Computed values

formula & space group & system & theory & result \\
\hline
B4NP2As & Pmm2 & at p = 2 GPa & r²SCAN+D3(BJ) & cell volume per atom 13.9 Å3/atom \\
C5FeS5 & C2/c & at p = 2 GPa & r2SCAN & theoretical energy band gap 1.81 eV \\
MnFe2PtPd2 & P4mm & - & r2SCAN & theoretical energy band gap 0.00 eV \\
Co3PdTe8 & C2/m & - & PBEsol & mean density of states in a window of roughly ±0.4 eV centred on EF 0.527 states/eV per atom \\